Computed values

hexagonal titanium (Ti) in P63/mmc, hexagonal, (01-19) surface plane, non-reconstructed, misoriented from the (0001) plane / RPBE on rescaled PBEsol geometries (remark: not checked against measurements) / surface energy γ 1.90 J m-2; vs experiment: Ti (phase not stated): mean surface energy 1.7 J/m² (high temperature, printed temperature unit doubtful)
Al(N(CH3)2)(Cp)_ads → Al(Cp)_ads + N(CH3)2_ads on IrAl(110) (Al/Ir termination, Cp = cyclopentadienyl) / harmonic transition-state theory on r2SCAN+rVV10//rev-vdW-DF2 (remark: the same calculation in rev-vdW-DF2 missed its lab check on barriers; the barrier may be far too high, as the path may not begin at the reactant's lowest pose) / 200 °C forward rate constant, log10(k/s⁻¹) -1.8 / 300 °C forward rate constant, log10(k/s⁻¹) 0.9 / 400 °C forward rate constant, log10(k/s⁻¹) 2.8 / base-10 logarithm of the per-site reverse rate constant in s⁻¹ at 300 °C and unit coverages 5.3
gaseous GaCl3(py), name: trichloro(pyridine)gallium / binary-encounter-Bethe (BEB) theory on Hartree-Fock orbitals with an ωB97M-V threshold (remark: not checked against measurements) / σ_max (total electron-impact ionization) 22.6 Å² / position of the maximum in the electron ionisation cross-section 76 eV
gas-phase reaction MoO(NH2)4 → MoO(NH2)3 + NH2 / ωB97M-V//PBE0-D3(BJ) (remark: not checked against measurements) / enthalpy of bond dissociation at 298 K 197.4 kJ/mol / Gibbs free energy change of the reaction at 298 K and 1 bar 142 kJ/mol / Gibbs free energy change of the reaction at 500 K and 1 bar 104 kJ/mol / Gibbs free energy change of the reaction at 700 K and 1 bar 67 kJ/mol